Computed values

Al₄AsP₃ (#215) was studied in r2SCAN, where its E_f equals -0.71 eV per atom.
A neutral Sb antisite on the Mn site (Sb_{Mn}) in PtMnSb (#216) (24 atoms per supercell) was studied in PBE, where its total spin magnetic moment of the cell equals 28.61 Bohr magnetons and its maximum spin magnetic moment on a single atom equals 3.895 Bohr magnetons.
Within PBE, a 2D form of HfSSe is found to have an electron affinity (EA) of 5.09 eV.
CoFeMn (#107) was studied in PET-OMat-S (machine-learned potential), where its atomic volume equals 11.5 Å^3/atom.